Within r2SCAN, Hf<sub>2</sub>PdPt<sub>9</sub> (#123) is found to have an E<sub>form</sub> of -0.79 eV atom⁻¹.
Within r2SCAN shifted to the HSE06 gap, NaSb<sub>3</sub>O<sub>4</sub>Cl<sub>2</sub> (#38) is found to have a direct optical absorption onset E<sub>onset</sub> at 1 μm⁻¹ of 3.49 eV, a calculated E<sub>onset</sub> − E<sub>g</sub> of 0.68 eV, a direct optical absorption onset E<sub>onset</sub> at 10 μm⁻¹ of 4.22 eV, a linear absorption coefficient (direct transitions, 589 nm) of 0.00 per μm and a η<sub>max</sub> of an ideal 0.5 μm thick solar cell (direct transitions only) of 1.0 %.